Co1 Er5 Sb2 [Pnma, no. 62] | r2SCAN+rVV10 | Er 5d PDOS per atom integrated over occupied states: 2.2 | centroid of the occupied Er 5d PDOS (E_F = 0): -1.99 eV | Co 3d PDOS per atom integrated over occupied states: 7.9 | centroid of the occupied Co 3d PDOS (E_F = 0): -1.68 eV | Sb 5s PDOS per atom integrated over occupied states: 1.5 | centroid of the occupied Sb 5s PDOS (E_F = 0): -10.00 eV
Cu8ZnAl2 [P-1] | r²SCAN | Cu 3d PDOS per atom integrated over occupied states: 9.8 | centroid of the occupied Cu 3d PDOS (E_F = 0): -3.43 eV | Zn 3d PDOS per atom integrated over occupied states: 10 | centroid of the occupied Zn 3d PDOS (E_F = 0): -7.85 eV | Al 3p PDOS per atom integrated over occupied states: 2.9 | centroid of the occupied Al 3p PDOS (E_F = 0): -4.10 eV
Ga1 Mn3 Pd4 [I4/mmm, no. 139] | r²SCAN | Mn 3d PDOS per atom integrated over occupied states: 5.4 | centroid of the occupied Mn 3d PDOS (E_F = 0): -3.44 eV | Pd 4d PDOS per atom integrated over occupied states: 9.4 | centroid of the occupied Pd 4d PDOS (E_F = 0): -3.52 eV | Ga 4s PDOS per atom integrated over occupied states: 1.3 | centroid of the occupied Ga 4s PDOS (E_F = 0): -6.95 eV
Na3YbF7 [Cm] | r²SCAN | Yb 5d PDOS per atom integrated over occupied states: 1.1 | centroid of the occupied Yb 5d PDOS (E_F = 0): -2.42 eV | Yb 4f PDOS per atom integrated over occupied states: 12.7 | centroid of the occupied Yb 4f PDOS (E_F = 0): -2.45 eV | F 2p PDOS per atom integrated over occupied states: 5.6 | centroid of the occupied F 2p PDOS (E_F = 0): -1.51 eV
Ce4TiO4Se4 [C2/m] | r²SCAN | Ce 5d PDOS per atom integrated over occupied states: 1.3 | centroid of the occupied Ce 5d PDOS (E_F = 0): -4.34 eV | Ce 4f PDOS per atom integrated over occupied states: 1.2 | centroid of the occupied Ce 4f PDOS (E_F = 0): -0.59 eV | Ti 3d PDOS per atom integrated over occupied states: 2.3 | centroid of the occupied Ti 3d PDOS (E_F = 0): -3.69 eV
Hf8 Ni21 [P1̄, no. 2] | r²SCAN | Hf 5d PDOS per atom integrated over occupied states: 3.2 | centroid of the occupied Hf 5d PDOS (E_F = 0): -2.95 eV | Ni 3d PDOS per atom integrated over occupied states: 8.8 | centroid of the occupied Ni 3d PDOS (E_F = 0): -2.08 eV
F1 Sn3 Sr5 [I4/mcm, no. 140] | r²SCAN | Sn 5s PDOS per atom integrated over occupied states: 1.7 | centroid of the occupied Sn 5s PDOS (E_F = 0): -6.52 eV | Sn 5p PDOS per atom integrated over occupied states: 4.0 | centroid of the occupied Sn 5p PDOS (E_F = 0): -1.09 eV | F 2p PDOS per atom integrated over occupied states: 5.8 | centroid of the occupied F 2p PDOS (E_F = 0): -6.96 eV
Cu1 Pr1 Sn1 [P6₃/mmc, no. 194] | r²SCAN | Sn 5p PDOS per atom integrated over occupied states: 3.3 | centroid of the occupied Sn 5p PDOS (E_F = 0): -2.20 eV
Gd2Ge2O7 [P41212] | r²SCAN | Gd 5d PDOS per atom integrated over occupied states: 1.1 | normalized first moment of the occupied Gd 5d projected density of states about the VBM: -2.32 eV | Gd 4f PDOS per atom integrated over occupied states: 7.1 | normalized first moment of the occupied Gd 4f projected density of states about the VBM: -1.81 eV | Ge 4s PDOS per atom integrated over occupied states: 0.6 | normalized first moment of the occupied Ge 4s projected density of states about the VBM: -6.62 eV
Hf3 Pt12 Sn1 [P4/mmm, no. 123] | r²SCAN | Hf 5d PDOS per atom integrated over occupied states: 2.9 | centroid of the occupied Hf 5d PDOS (E_F = 0): -4.19 eV | Pt 5d PDOS per atom integrated over occupied states: 9.0 | centroid of the occupied Pt 5d PDOS (E_F = 0): -3.82 eV | Sn 5s PDOS per atom integrated over occupied states: 1.4 | centroid of the occupied Sn 5s PDOS (E_F = 0): -8.44 eV
Cl1 Ge1 I1 [Pnma, no. 62] | r2SCAN+rVV10 | Ge 4s PDOS per atom integrated over occupied states: 1.9 | normalized first moment of the occupied Ge 4s projected density of states about the VBM: -6.04 eV | Ge 4p PDOS per atom integrated over occupied states: 1.7 | I 5p PDOS per atom integrated over occupied states: 5.1 | normalized first moment of the occupied I 5p projected density of states about the VBM: -1.58 eV | Cl 3p PDOS per atom integrated over occupied states: 5.3
Ga1 Ni2 Sc4 Zn1 [R3̄m, no. 166] | r²SCAN | Sc 3d PDOS per atom integrated over occupied states: 2.0 | centroid of the occupied Sc 3d PDOS (E_F = 0): -1.93 eV | Ni 3d PDOS per atom integrated over occupied states: 8.9 | centroid of the occupied Ni 3d PDOS (E_F = 0): -1.96 eV | Zn 3d PDOS per atom integrated over occupied states: 9.9 | centroid of the occupied Zn 3d PDOS (E_F = 0): -7.46 eV